| Formula | Case | Method | Remark | Energy of the transition state relative to the neutral passivated site alone and HF in the gas [eV] | Energy of the final state relative to the neutral passivated site alone and HF in the gas [eV] | Reaction energy from separated reactants to separated products [eV] |
|---|---|---|---|---|---|---|
| Si dangling bond with back-bonds to two Si and one Ge near the interface between SiO2 and Si0.5Ge0.5(001) pseudomorphic to Si | 0.8 Å into the Si0.5Ge0.5 from interface 2, total charge 0, reaction: Si-H + HF → Si-F + H2 | r2SCAN+rVV10 | one path at one site in one model; not checked against measurements | 1.21 | -0.52 | -0.99 |